Simulation summary

When Ta$_2$B in P4$_2$/mnm, no. 136 is calculated with DFT-r2SCAN, the magnetic moment per atom is 0.00 μB/atom.
We ran r2SCAN+rVV10 on Pt$_2$BaP in I4$_1$/amd, no. 141 and found that its magnetic moment per atom is 0.00 μB/atom.
We ran r2SCAN+U on W$_{18}$TiO$_{38}$ in C2/m, no. 12 and found that its magnetic moment per atom is 0.00 μB/atom.
When RhNiO$_3$ in R$\bar{3}$, no. 148 is calculated with DFT-r2SCAN, the magnetic moment per atom is 0.20 μB/atom.
We ran rev-vdW-DF2 on 2H-WS2 in P63/mmc and found that its magnetic moment per atom is 0.00 μB/atom.
When WHg$_2$O$_4$ in C2/c, no. 15 is calculated with r2SCANh, the magnetic moment per atom is 0.00 μB/atom.
We ran DFT-r2SCAN on HfB$_2$O$_5$ in P4/nbm, no. 125 and found that its magnetic moment per atom is 0.00 μB/atom.
We ran DFT-r2SCAN on AlSi$_2$C$_2$N in Pmn2$_1$, no. 31 and found that its magnetic moment per atom is 0.00 μB/atom.